Computed values

- gas-phase ion-pair formation e⁻ + ZnMe(nPr) → Zn(nPr)⁺ + CH3⁻ + e⁻: B2GP-PLYP-D3(BJ)//ωB97X-D3(BJ) (remark: not checked against measurements) reaction threshold energy from thermochemistry at 0 K 9.84 eV
- the gas-phase dissociative electron attachment e⁻ + SnO(OH) → Sn(OH)⁻ + O: PBE0-D3(BJ)//ωB97X-D3(BJ) (remark: not checked against measurements) reaction threshold energy from thermochemistry at 0 K 2.61 eV